Formula, Symmetry, Case, Theory, Remark, Result
KC₃O₅N₄H, "P2₁/c, No. 14", -, diffusion Monte Carlo on cohesion (with LDA's fixed nodes), -, cohesive energy by diffusion Monte Carlo 4.44 eV per atom
Ca5Re2N6, C2/c, -, "HSE06, on r²SCAN's cells", -, HSE06 gap's slope with pressure -4.1 meV per GPa; slope of the HSE06 band gap with the logarithm of the volume 0.38 eV
Ca₆H₂₆Mg₇, "C2/m, No. 12", -, r2SCAN, -, magnetic moment 0.00 μB per atom
C₂N₂S₂Se, "Pnma, No. 62", -, r²SCAN+rVV10, -, calculated band gap 2.31 eV
BBaS₃, "P1, No. 1", -, "diffusion Monte Carlo on cohesion (with LDA's fixed nodes, against r²SCAN)", -, correction by diffusion Monte Carlo to the cohesive energy -0.07 eV per atom
PbLu2S4, Pnma, (001) surface, r2SCAN, -, surface energy 0.58 J/m²
FeSiV₂, "Ama2, No. 40", -, r2SCAN, -, shear modulus 120 GPa; Young's modulus 293 GPa
dolomite (calcium magnesium dicarbonate), -, -, HSE06, -, calculated band gap 7.21 eV
Cr2(PO4)(P2O7), Cc, -, HSE06, the magnetic order is undecided, largest atomic moment 2.36 μB; magnetisation 0.30 T; lead of parallel spins over the best other order 1 meV per magnetic atom
Pt₄V(100) slab, "Cmmm, No. 65", -, r2SCAN, -, surface energy 1.78 J/m²
HgMg₂S₄Zn, "I4̄2m, No. 121", -, r2SCAN, -, density 4.07 g/cm³; energy above competing phases 29 meV/atom; cohesive energy 3.26 eV/atom
Cu₂Y₃, "Cmmm, No. 65", -, r2SCAN, -, density 5.41 g/cm³; energy above competing phases 36 meV/atom; cohesive energy 4.19 eV/atom; states at Fermi level 0.82 per eV per atom